We ran rev-vdW-DF2 on Al(CH3CH(CH2)CH3)2(dmap) adsorbed on Al/Cu-terminated θ-CuAl2(101) (dmap: 1-dimethylamino-2-propoxide) and found that its shortest interfacial O–Al bond, adsorbate O to surface Al is 1.90 angstrom, its longest intra-adsorbate Al-C bond length is 1.99 angstrom, its maximum C-C bond length within the adsorbate is 1.55 angstrom, its Al-O bond length of the adsorbed species is 1.88 angstrom, its C-O bond length of the adsorbed species is 1.47 angstrom and its Al-N bond length of the adsorbed species is 2.06 angstrom.